First-principles data

## Sn solute at the Σ9(221)[1-10] STGB in fcc Rh, Rh substitutional site, 0.6 Å off the boundary plane, 1 solute/0.87 nm²
r2SCAN meta-GGA results
remark: this method missed its lab check
energy of the segregated solute minus that of the solute on a substitutional site in bulk Rh: -0.14 eV